{"compound": "Ca3VN3", "space_group": "No. 63", "method": "r²SCAN", "mass per unit volume [g cm⁻³]": 3.20, "energy above the lowest-energy combination of other phases [meV/atom]": -38, "E_coh per atom [eV/atom]": 4.88}
{"compound": "ScRhTe", "space_group": "No. 62", "method": "PBE", "mass per unit volume [g cm⁻³]": 7.71, "E_coh per atom [eV/atom]": 4.93, "DOS(EF) [per eV per atom]": 0.24}